Calculated properties

We ran transition-state theory on rev-vdW-DF2//r2SCAN+rVV10 (no better than guessing on published processes) on the initial uptake of HfCl4 after the inhibitor aniline (100 Pa; a layer with a one-molecule gap in each cell wherever it stays) on pair of bare Co(0001) and, as its reference, amorphous SiO2 with 4.1 OH/nm² (precursor pressure at the surface 10 Pa) (remark: this method missed its lab check on sticking probabilities; first steps on ideal surfaces, not a film's selectivity; one patch of a glass that a learned potential made; the slab has a lower form; this approach missed its lab check on selectivity; uptake on Co(0001) may be too high) and found that its log10[uptake rate on Co(0001) / uptake rate on SiO2] at 150 °C is 0.1, its log10[uptake rate on Co(0001) / uptake rate on SiO2] at 250 °C is 0.4 and its log10[uptake rate on Co(0001) / uptake rate on SiO2] at 350 °C is 1.0.